crystal & theory & distance to the nearest Ta atom (at the easiest hop's saddle) [Å] & height above the clean surface's outermost atom (at the easiest hop's saddle) [Å] & Bader charge (at the easiest hop's saddle) [e] & magnitude of its Hirshfeld spin moment (at the easiest hop's saddle) [μB] \\
\hline
a single Pd adatom on Ta(110) & r2SCAN+rVV10 & 2.51 & 1.97 & -0.75 & 0.00 \\